DFT results

Within RPA@r²SCAN, trigonal Hg1 Pb1 S1 (P3m1) (remark: doubtful: it includes the strain energy of another functional's geometry) is found to have a formation energy of -0.31 eV atom⁻¹.